compound & case & method & remark & molecular adsorption energy (negative if bound) [eV] \\
\hline
methyl-functionalized amorphous SiO$_{2}$ (model of SiOCH) with 2.8 Si-CH$_{3}$/nm² and 1.4 OH/nm² & bis(cyclopentadienyl)ruthenium adsorbed on a full inhibitor layer of acetic acid (bound by AcOH + OH* → C2H3O2* + H2O; 0.7 per nm²), A = 1.45 nm² per cell & optB88-vdW//r²SCAN+rVV10 & not checked against measurements; one patch of a glass that a learned potential made; the slab may have a lower form & -0.73 \\